DFT results

When monoclinic Nb<sub>6</sub>Cu<sub>4</sub>Ga<sub>3</sub> in C2/m, No. 12 is calculated with r²SCAN, the computed band gap is 0.00 eV. In the lab, Li2MoO4 (R-3) shows a density of 3.03 g/cm³ (single crystal). When Li2MoO4 in P-42m is calculated with r²SCAN, the density is 3.18 g/cm³ and the cohesive energy is 5.13 eV/atom. We ran r²SCAN on hexagonal NaPd<sub>2</sub>Zn<sub>3</sub> in P6/mmm, No. 191 and found that its energy of formation is -0.41 eV per atom. We ran the Bethe-Salpeter equation (on r²SCAN's bands) on HBO2 in Cc (gap: G0W0) and found that its binding energy of the lowest singlet exciton by the Bethe-Salpeter equation is 0.998 eV, its height of the first bright exciton above the lowest singlet is 0.000 meV, its total oscillator strength of the first bright exciton is 2.20 per nm³ and its height of the lowest singlet exciton above the lowest triplet is 211.9 meV. We ran r²SCAN+rVV10 on trigonal ordered In<sub>0.5</sub>Ga<sub>0.5</sub>Cl<sub>3</sub> in P312, No. 149 and found that its highest vibration at Γ, without the longitudinal shift is 300 cm⁻¹, its strongest Raman line between 120 and 400 cm⁻¹ is 281 cm⁻¹, its scattering efficiency of the strongest Raman line between 120 and 400 cm⁻¹ is 220.9 10⁻⁹ per cm and steradian, its scattering efficiency of all the Raman lines between 120 and 400 cm⁻¹, longitudinal ones aside is 435.4 10⁻⁹ per cm and steradian and its share of the strongest Raman line between 120 and 400 cm⁻¹ in the area of all above 50 cm⁻¹, longitudinal ones aside is 49 %. We ran r²SCAN on monoclinic BaB<sub>2</sub>O<sub>4</sub> in C2, No. 5 and found that its electronic permittivity is 2.70. We ran GGA-PBEsol on tetragonal LiMgInSn in P4mm, No. 99 and found that its energy of formation is -0.23 eV per atom. We ran r²SCAN+D4 on rhombohedral YOBr in R-3m, No. 166 and found that its net moment is 0.00 μB per atom.